{"formula": "CoRh", "sg": "C2/m", "xc": "LDA", "remark": "doubtful: it includes the strain energy of another functional's geometry", "heat of formation [eV per atom]": 0.1}
{"formula": "GeSb2S2Te2", "sg": "R3m", "xc": "rSCAN", "remark": "doubtful: it includes the strain energy of another functional's geometry", "heat of formation [eV per atom]": -0.1}
{"formula": "GeBi2Te4", "sg": "R3m", "case": "free-standing 2D crystal, 1 layer", "xc": "LDA", "heat of formation [eV per atom]": -0.1}
{"formula": "SnZrS4", "sg": "C2/m", "case": "free-standing 2D crystal, 1 layer", "xc": "PBE+D2", "remark": "doubtful: it includes the strain energy of another functional's geometry", "heat of formation [eV per atom]": -0.9}
{"formula": "AlGa", "sg": "Aem2", "xc": "r2SCAN+D3(BJ)", "remark": "doubtful: it includes the strain energy of another functional's geometry", "heat of formation [eV per atom]": 0.1}
{"formula": "TiHfN2", "sg": "Pmmn", "xc": "LDA", "remark": "doubtful: it includes the strain energy of another functional's geometry", "heat of formation [eV per atom]": -2.4}
{"formula": "BiNiPdSb", "sg": "P3m1", "xc": "PBE", "heat of formation [eV per atom]": -0.2}
{"formula": "ZnLa2", "sg": "I4/mcm", "xc": "r2SCAN", "heat of formation [eV per atom]": -0.2}
{"formula": "AlGa4Sb5", "sg": "Imm2", "xc": "MACE-MPA-0 (machine-learned potential)", "heat of formation [eV per atom]": -0.2}
{"formula": "Nb2AsP", "sg": "Imm2", "xc": "revPBE", "remark": "doubtful: it includes the strain energy of another functional's geometry", "heat of formation [eV per atom]": -0.8}
{"formula": "Ga2Al2AsSb3", "sg": "Pm", "xc": "TPSS", "remark": "doubtful: it includes the strain energy of another functional's geometry", "heat of formation [eV per atom]": -0.2}
{"formula": "CoMnS2", "sg": "R-3m", "xc": "PBEsol", "remark": "doubtful: it includes the strain energy of another functional's geometry", "heat of formation [eV per atom]": -0.3}
{"formula": "TiGeO4", "sg": "Cmmm", "xc": "PBE", "heat of formation [eV per atom]": -2.3}
{"formula": "GeSb2Se2Te2", "sg": "R3m", "xc": "r2SCAN+rVV10", "remark": "doubtful: it includes the strain energy of another functional's geometry", "heat of formation [eV per atom]": 0.0}
{"formula": "ZrSeTe", "sg": "P3m1", "xc": "SevenNet-0 (machine-learned potential)", "remark": "doubtful: it includes the strain energy of another functional's geometry", "heat of formation [eV per atom]": -1.1}
{"formula": "ZnKCs5Se4", "sg": "Cc", "xc": "PET-OMat-S (machine-learned potential)", "heat of formation [eV per atom]": -1.1}
{"formula": "In2NAs", "sg": "Pmn21", "xc": "PBE+D3(BJ)", "remark": "doubtful: it includes the strain energy of another functional's geometry", "heat of formation [eV per atom]": 0.1}
{"formula": "orthorhombic SnS", "sg": "Pnma", "case": "free-standing 2D crystal, 1 layer", "xc": "rVV10", "heat of formation [eV per atom]": -0.5}
{"formula": "Ta2AsP", "sg": "Amm2", "xc": "PET-OMAD-S (machine-learned potential)", "heat of formation [eV per atom]": -0.7}
{"formula": "tetragonal SnO", "case": "free-standing 2D crystal, 1 layer", "xc": "LDA", "heat of formation [eV per atom]": -1.3}
{"formula": "BiSnSbTe4", "sg": "R3m", "case": "free-standing 2D crystal, 1 layer", "xc": "PET-OMat-S (machine-learned potential)", "remark": "doubtful: it includes the strain energy of another functional's geometry", "heat of formation [eV per atom]": -0.2}
{"formula": "GeTiN2O", "sg": "P21", "xc": "LDA", "remark": "doubtful: it includes the strain energy of another functional's geometry", "heat of formation [eV per atom]": -1.4}
{"formula": "SnPb2S3", "sg": "P21/m", "xc": "r2SCAN", "heat of formation [eV per atom]": -0.6}
{"formula": "CoNi2Si6", "sg": "Immm", "xc": "LDA", "remark": "doubtful: it includes the strain energy of another functional's geometry", "heat of formation [eV per atom]": -0.5}
{"formula": "Sn2GeSi", "sg": "Pmm2", "xc": "PET-MAD-S 1.6 (machine-learned potential)", "heat of formation [eV per atom]": 0.1}
{"formula": "SrPb2Al3Ge3H3", "sg": "R3", "xc": "PET-MAD-S 1.6 (machine-learned potential)", "heat of formation [eV per atom]": -0.1}
{"formula": "NbNO", "sg": "I41md", "xc": "PBEsol", "heat of formation [eV per atom]": -1.8}
{"formula": "Ge10SiCP12", "case": "free-standing 2D crystal", "xc": "PBEsol", "heat of formation [eV per atom]": 0.1}
{"formula": "ZnHgS2", "sg": "P3m1", "xc": "PBEsol", "heat of formation [eV per atom]": -0.5}
{"formula": "Sc3La", "sg": "Pm-3m", "xc": "PBEsol", "heat of formation [eV per atom]": 0.1}
{"formula": "GaTlSeTe", "sg": "P3m1", "case": "free-standing 2D crystal, 1 layer", "xc": "PBE+D3(BJ)", "heat of formation [eV per atom]": -0.2}
{"formula": "TiHfSrBaO6", "sg": "I-4", "xc": "PBE", "remark": "doubtful: it includes the strain energy of another functional's geometry", "heat of formation [eV per atom]": -3.2}